Calculated properties

## α-cristobalite SiO2(101) with 4.9 single silanols per nm², band of the O-H stretch of weakly hydrogen-bonded OH bonded to Si (the higher in wavenumber of 2 such; 3 modes per cell) at the reacting site before the step O-H* + Si(nPr)(OMe)3 → O-Si(nPr)(OMe)2* + MeOH, 1.6 nm² cell
GGA-PBEsol results
remark: not checked against measurements; rough, from few k-points
integrated IR absorption intensity per cell, summed over both in-plane polarisations: 1200 km/mol